{"compound": "yttrium indium selenide YInSe2", "space_group": "R3m", "method": "GGA-PBEsol", "remark": "doubtful: it relaxed to a cell whose proportions differ from the given one's by over 8%", "Voigt–Reuss–Hill shear modulus [GPa]": 21.16, "Young's modulus E in the Hill approximation [GPa]": 54.21, "c11 [GPa]": 66.31, "c12 [GPa]": 23.92, "c13 [GPa]": 27.79}